- tetragonal Ta-Pd compound Ta2Pd (I4/mcm, #140), lattice fixed to that of Ta2Ni: rSCAN DOS near E_F (about ±0.2 eV) 0.859 states/eV per atom